Computed values

alpha-quartz silicon(IV) oxide in P3221, (As(Si)–Al(Si)) defect complex, charge -1, spin 1/2, about C1 symmetry, nucleus: O with 1 As at 1.69 Å and 1 Al at 1.75 Å, 1.69 Å from the atom with the most spin
functional: HSE06
remark: this charge is never the stable one
p-projected spin magnetization within the atom's PAW sphere: 0.050 electrons

m-hafnium(IV) oxide, point defect Ru(Hf), charge 0, spin 1, about C1 symmetry, nucleus: O with 1 Ru at 1.92 Å and 2 Hf at 2.07 to 2.16 Å, 1.92 Å from the atom with the most spin
functional: HSE06
p-projected spin magnetization within the atom's PAW sphere: 0.069 electrons

α-aluminum(III) oxide, point defect Fe(Al), charge -2, spin 3/2, about C3 symmetry, nucleus: O with 3 Al at 1.77 to 1.87 Å and 1 Fe at 2.02 Å, 2.02 Å from the atom with the most spin, mean of 3 alike
functional: HSE06
p-projected spin magnetization within the atom's PAW sphere: 0.009 electrons

wurtzite zinc monoxide, (Va(Zn)–Va(O)) defect complex, charge +1, spin 1/2, about C1 symmetry, nucleus: O with 3 Zn at 1.99 to 2.00 Å, with the most spin
functional: HSE06
p-projected spin magnetization within the atom's PAW sphere: 0.675 electrons